Computed values

An O atom (neighbours Ga at 1.82 Å (which has 4 O), Zn at 1.90 Å (4 O), Zn at 1.94 Å (4 O)) in a-InGaZnO4 (cooling rate 3 K/ps) (defect-free, quenched sample 7, 1 eV broadening, energy scale calibrated to ZnO's measured peak) was studied in r²SCAN with a full core hole (remark: such values missed their lab check; a learned potential made the glass), where its onset of the O K-edge absorption (where the cross-section reaches 0.25 Mb) equals 532.48 eV, its centroid of the O K-edge absorption (over 528 to 548 eV) equals 538.87 eV, its peak energy of the O K-edge absorption (1st of 2 peaks) equals 534.2 eV and its peak energy of the O K-edge absorption (2nd of 2 peaks) equals 542.5 eV.